First-principles data

Calculations on Al8NAs4Sb3 (R3m) with DFT-PBEsol yield a ΔEf of -0.21 eV per atom.

Calculations on C₇Cl₉N (Fdd2) with HSE06+D3(BJ) (remark: doubtful: it includes the strain energy of another functional's geometry) yield a ΔEf of -0.08 eV per atom.

Calculations on VTiTaSi₃ (Imm2) with DFT-PBEsol yield a ΔEf of -0.21 eV per atom.

Calculations on SrCa₃Au₄ (P3m1) with DFT (LDA) (remark: doubtful: it includes the strain energy of another functional's geometry) yield a ΔEf of -0.54 eV per atom.

Calculations on Hf₃ScBi₂ (P4̄m2) with DFT-HSE06 (remark: doubtful: it includes the strain energy of another functional's geometry) yield a ΔEf of -0.17 eV per atom.

With MACE-MPA-0 (machine-learned potential), we obtain for SrZnSi2O6 (R-3) a ΔEf of -2.60 eV per atom.

With DFT (LDA), we obtain for Cd5ZnS5Se (Cm) (remark: doubtful: it includes the strain energy of another functional's geometry) a ΔEf of -0.67 eV per atom.

Calculations on C₂H₆IN (Pbca) with rVV10 yield a ΔEf of -0.09 eV per atom.

With rev-vdW-DF2, we obtain for Nb₂GaCl₆ (C2/m) a ΔEf of -1.29 eV per atom.

Calculations on MgHgZn₂TeSe₃ (Cm) (Cm order with 50% unlike pairs) with DFT-r2SCAN yield a ΔEf of -0.77 eV per atom.

With DFT-r2SCAN, we obtain for RbAgPtF₆ (P312) a ΔEf of -1.89 eV per atom.

With PET-OMat-S (machine-learned potential), we obtain for Ti6AlGa2N3 (C2/m) (C2/m order with 33% unlike pairs) a ΔEf of -1.18 eV per atom.